Computed values

At the r²SCAN level, KBr2F (space group Pmc21) shows a formation energy per atom of -1.44 eV per atom.

At the HSE level, AuSiP (space group P63mc) shows a calculated Eg^dir of 1.62 eV.

According to r²SCAN, NaBa2LuF8 (space group Cm, #8) has a magnetization M of 0.00 μB per atom.

At the r2SCAN+rVV10 level, alpha-FASI (space group Amm2, #38) shows a magnetization M of 0.00 μB per atom.

According to r²SCAN, Tl3CuSn2Se3S3 (space group P63, #173) has a calculated band gap of 0.26 eV.

According to a calculation of effective masses (r2SCAN on HSE06's structure, without spin-orbit coupling), CsGeF3 (space group R3m, #160) has an average effective mass of holes of 1.23 mₑ, a conduction-band density of states effective mass of 1.40 mₑ, an electron effective mass in the lightest direction of 0.87 mₑ, a largest principal value of the conduction-band effective mass tensor of 0.89 mₑ, an energy separation to the next conduction band at the CBM of 0.00 eV and a hole DOS mass of 1.19 mₑ.

According to G0W0 with spin-orbit coupling, TlHBr2 (space group I4/mcm) has a calculated band gap of 3.61 eV.

At the PBE, from the Fermi surface level, YCu4Zn (space group P-6m2, #187) shows a ⟨ħω_p⟩ of 5.75 eV.

According to r2SCAN+rVV10, LiScPtSn (space group F-43m, #216) has a magnetization M of 0.00 μB per atom.

According to PBEsol, for the best-conducting or the mean polarisation, MgIrAl2 (space group Cmcm) (wavelength: 532, thickness: 10) has an energy of the lowest-lying plasmon mode for the most conducting or the mean polarization of 17.53 eV.

According to r2SCAN+rVV10, RbTaPdAs2 (space group I-4m2, #119) has a magnetization M of 0.00 μB per atom.

At the r²SCAN level, CuScS2 (space group P3m1, #156) (remark: without LO-TO splitting) shows a maximum zone-center phonon frequency (no LO-TO splitting) of 369 1/cm.

According to r2SCAN+rVV10 with independent particles and HSE06's gap, β-gallium sesquioxide has a high-frequency dielectric constant ε∞ in the independent-particle approximation of 3.47, a V-number of 43.7, a variation of the optical absorption onset with polarisation of 0.67 eV and an optical absorption coefficient α at 589 nm of 0.00 per μm. Measurements on Ga2O3 (C2/m) find an electronic permittivity of 3.61.

According to r²SCAN, double perovskite Ba2MgUO6 has a volume per atom of 14.8 Å^3/atom.

According to r2SCAN+rVV10, PtBiH (space group P-6m2) has a calculated density of 14.42 g/cm^3, a cohesion energy of 3.52 eV per atom and a DOS(EF) of 0.235 per eV per atom.

At the GGA-PBEsol level, HfZr (space group Pmma, #51) shows a line resistivity at 8 nm linewidth and 300 K (square cross-section) of 48.7 μΩ-cm.

According to r2SCAN+rVV10, In2HfBr6 (space group P-3) has a calculated band gap of 2.53 eV.

According to Boltzmann equation in r2SCAN, Cs2NbSbO6 (space group P21/m) (temperature: 300) has an isotropic average of the lattice thermal conductivity at room temperature at the r2SCAN level of 1.13 W/(m·K).

At the HSE level, Tl2Ag2ThTe4 (space group C2/m, #12) shows a calculated Eg^dir of 1.26 eV.

At the r²SCAN level, Zr2O (space group Pnnm, #58) shows a magnetization M of 0.00 μB per atom.

At the r2SCAN with independent particles and HSE06's gap, at long wavelengths level, BaSn4O2(BO3)2 (space group C2/c, #15) shows a long-wavelength birefringence in the independent-particle approximation of 0.050 and a long-wavelength refractive index (IPA) of 2.04.

At the r2SCAN, from the optical spectrum level, MoReO6 (space group P4/mmm) shows an ωp,intra of 4.69 eV.

According to r²SCAN, SrGa7 (space group P4/mmm) has a calculated density of 5.87 g/cm^3, a cohesion energy of 3.00 eV per atom and a DOS(EF) of 0.237 per eV per atom.

According to GGA-PBEsol, LuCoAl5 (space group P4/mmm) has a resistivity ρ at 300 K of 9.7 μΩ-cm.

According to r²SCAN, KCaCoH6 (space group F-43m, #216) has a volume per atom of 10.8 Å^3/atom.

According to r2SCAN, of the electrons alone, at long wavelengths, CsMgSb (space group P63/mmc) has a birefringence of 0.492 and a refractive index of 2.559.

At the r2SCAN, of the electrons alone, at long wavelengths level, NbNS (space group Pmmn) shows a birefringence of 1.401 and a refractive index of 3.494.

According to linear response in PBEsol, antiperovskite Ni3CdN has a λe-ph of 1.02.

According to r2SCAN+rVV10, KH4ClF4 (space group C2, #5) (gap: G0W0, wavelength: 157, thickness: 500) has a calculated Kane energy parameter of the lowest vertical band-to-band transition of 2.93 eV.

At the r²SCAN level, Ba2Y5Mg6 (space group P4/mmm, #123) shows a calculated density of 3.47 g/cm^3, a ΔE vs. competing phases of 29 meV/atom, a cohesion energy of 2.76 eV per atom and a DOS(EF) of 0.83 per eV per atom.

At the r²SCAN level, YAlSiTe (space group P3m1, #156) shows a magnetization M of 0.00 μB per atom.

At the a learned potential, Reuss's bound at 300 K, on a structure that the potential relaxed and DFT didn't level, TaNbSn (space group Cmcm) shows a Reuss-averaged bulk modulus BR at room temperature (ML potential) of 166.1 GPa.